DFT-PBEsol gives tetragonal ordered Mg0.5Hg0.5S (P-4m2, tetragonal) (remark: doubtful) an εs of 12.
DFT-PBEsol gives GaO (Immm) an εs of 15.
DFT-r2SCAN gives rhombohedral ordered Mg0.75Cd0.25Te0.25S0.75 (R3m, rhombohedral) (uniaxial [11-20] strain of -1%) an εs of 7.
DFT-PBEsol predicts that trigonal InGaAlN3 (P3m1, trigonal) (remark: doubtful) has an εs of 11.
r2SCAN+D3(BJ)-ATM predicts that monoclinic ZrS2Br2 (C2/m, monoclinic) has an εs of 7.
AM05 gives rock-salt strontium monoxide (Fm-3m, cubic) an εs of 21. Experiment gives it a static permittivity of 13.3 (cubic).
r2SCAN+D3(BJ) predicts that vacancy-ordered double perovskite rubidium hexachlorostannate(IV) (uniaxial [001] strain of +2%) has an εs of 6.
DFT-PBEsol predicts that cubic ordered RbCd0.5Zn0.5F3 (Fm-3m, cubic) has an εs of 9.
r2SCAN+D3(BJ) gives tetragonal ordered Hf0.5Zr0.5GeO4 (I-4m2, tetragonal) an εs of 14.
DFT-PBEsol gives CsK2Br3 (P-3m1) an εs of 6.
DFT-PBEsol gives rhombohedral Ge5HfN8 (R-3m, rhombohedral) (remark: doubtful) an εs of 26.
r2SCAN+D3(BJ) predicts that rhombohedral YMg2SbO6 (R3, rhombohedral) has an εs of 11.
DFT-PBEsol gives tetragonal MgZnCuInS4 (I-4, tetragonal) (shear strain of +6.75% between the [001] and [110] directions) (remark: doubtful) an εs of 10.
DFT-r2SCAN predicts that rhombohedral ordered Cd0.8Mg0.2S0.8Se0.2 (R3m, rhombohedral) ((11-20) biaxial strain, ε∥ = +2.4%, ε⊥ = 0) (remark: doubtful) has an εs of 9.
DFT-PBEsol gives trigonal SrCa2Sb2 (P-3m1, trigonal) an εs of 14.
DFT-r2SCAN gives triclinic B6AsP3Sb2 (P1, triclinic) (remark: doubtful) an εs of 10.